Simulation summary

r²SCAN run on MgGeAl2In2Te8 (Cm) finished: volumetric mass density = 5.353 g/cm3, mean NN distance = 2.761 angstrom, cell parameter a = 14.54 angstrom, b lattice parameter = 8.532 angstrom, lattice parameter c = 8.475 angstrom, conventional-cell β = 124.2 °